Computed values

Q: What does r2SCAN give for TmRu2Ge2 (I4/mmm)?
A: The density is 9.90 g/cm³, the energy above competing phases is -45 meV/atom and the states at Fermi level is 0.43 per eV per atom.

Q: What does HSE06 give for ordered Ba₀.₈₇₅Sr₀.₁₂₅W₂O₉Te (#8)?
A: The calculated band gap is 4.3 eV.

Task: estimate the r2SCAN+rVV10 result for ZnBeO₂ (#122).
Answer: electrons' distance to the next band at their edge 2.94 eV, holes' least distance to the next band, among the states near their edge 0.14 eV, hole mass in the lightest direction 1.50 mₑ, hole mass in the heaviest direction 2.24 mₑ, distance from the holes' edge to the other spin's 0.00 eV and holes' distance to the next band at their edge 0.21 eV

Q: What does the study of adsorption in BEEF-vdW (on RPBE's structures) give for a (001) slab of YZrSn (#129) (slab: large)?
A: The spread of the adsorption energy of O over BEEF-vdW's ensemble is 0.34 eV.

Task: estimate the r2SCAN result for CaLaGa (#194).
Answer: energy of the cheapest swap of two unlike atoms 0.62 eV

Q: What does r2SCAN+rVV10 give for NaCl-type SnAs?
A: The energy of formation is -0.1 eV per atom.

Task: estimate the scattering in proportion to the density of states in r2SCAN with spin-orbit coupling result for Ag₃BiSe₃ (#161) (temperature: 300, doping: 20).
Answer: Seebeck coefficient with 10²⁰ electrons per cm³ at 300 K, with scattering in proportion to the density of states -124 μV/K and Seebeck coefficient with 10²⁰ holes per cm³ at 300 K, with scattering in proportion to the density of states 28 μV/K

Task: estimate the r2SCAN+rVV10 result for HgIn2Se3 (Pmma).
Answer: binding energy of a hydrogen-like donor 17.2 meV, orbital radius of a hydrogen-like donor 23.9 Å and static permittivity that screens a point charge 17.3

Task: estimate the HSE06 result for Ba₂Zn₂(AsO₄)₂(TeO₃) (#14).
Answer: calculated least direct gap 5.40 eV

Q: What does r2SCAN+rVV10 give for Hg₄MnGa₂Te₈ (#119)?
A: The elongation of the equilibrium shape is 1, the flatness of the equilibrium shape is 1.039, the share of the equilibrium shape on its main form of face is 57 %, the mean surface energy of the equilibrium shape is 0.31 J/m², the formation energy of a 5 nm particle is -0.209 eV per atom and the sphericity of the equilibrium shape is 0.93.

Task: estimate the r2SCAN result for TaBe₁₂ (#139).
Answer: shear modulus 152 GPa and Young's modulus 335 GPa
When TaBe12 (I4/mmm) is measured, the Young's modulus is 310 GPa (ceramic, 298 K).

Task: estimate the HSE06+D3 result for alpha-PbF₂ (#62).
Answer: net moment 0.0 μB per atom

Q: What does HSEsol give for Hg₈Cd₃OsTe₈S₄ (#8)?
A: The net moment is 0.0 μB per atom.

Task: estimate the r2SCAN result for Cs2Pd3Se4 (Fmmm).
Answer: volume 30 Å³ per atom

Task: estimate the B3LYP result for LuBiO₄ (#125).
Answer: volume 13 Å³ per atom

Q: What does r2SCAN+rVV10 give for Ge₂SbTe₄ (#12)?
A: The shear modulus is 17 GPa and the Young's modulus is 45 GPa.

Q: What does r2SCAN give for TcFe₅Al₄ (#123)?
A: The mean energy of a set of vacancies is 0.94 eV.

Q: What does r2SCAN give for a (111) slab of La₂Cu₂Ga (#65)?
A: The work function is 2.8 eV.

Task: estimate the HSE06 result for ordered Mg₀.₂₅Cd₀.₇₅S (#31).
Answer: calculated band gap 2.8 eV

Q: What does r2SCAN give for Y₂ZrN₃ (#71)?
A: The shear modulus is 147 GPa and the Young's modulus is 354 GPa.

Task: estimate the r2SCAN result for Ba₃Ga₂O₆ (#68).
Answer: net moment 0.0 μB per atom

Q: What does r2SCAN give for beta-Ga₂O₃ (#12)?
A: The density is 5.93 g/cm³ and the cohesive energy is 4.93 eV/atom.
Measurements on it find a density of 5.88 g/cm³ (β, X-ray density) and a cohesive energy of 4.94 eV per atom (heats of formation).

Task: estimate the r2SCAN result for Sr2Mg17 (R-3m) (no spin).
Answer: energy of formation -0.1 eV per atom

Q: What does r2SCAN+rVV10 give for La₂SbI₂ (#164)?
A: The energy of formation is -1.6 eV per atom.

Task: estimate the r2SCAN result for Pb₂SiSe₄ (#14).
Answer: density 6.01 g/cm³, energy above competing phases -20 meV/atom and cohesive energy 3.55 eV/atom

Task: estimate the r2SCAN result for a (011̄2) slab of Ba₃La₂O₆ (#164).
Answer: surface energy 0.6 J/m²

Task: estimate the r2SCAN+U result for a (111) slab of LiTi₄VO₈ (#12) (on: anion).
Answer: adsorption energy of H on an anion 0.76 eV

Task: estimate the PBEsol result for Co7NiSi16 (Fm-3m).
Answer: net moment 0.0 μB per atom

Q: What does r2SCAN give for MgPt₇ (#225)?
A: The volume is 15 Å³ per atom.

Task: estimate the r2SCAN+rVV10 result for AgBiGeTe₃ (#44).
Answer: volume 28 Å³ per atom

Q: What does the study of doping limits (r2SCAN, against HSE06's band edges) give for zincblende InP (#216)?
A: The n-type doping limit below the conduction-band bottom is -0.95 eV, the p-type doping limit above the valence-band top is -0.42 eV and the higher doping limit is -0.42 eV.

Task: estimate the r2SCAN+D4 result for Te2Se (P3m1).
Answer: bulk modulus 26 GPa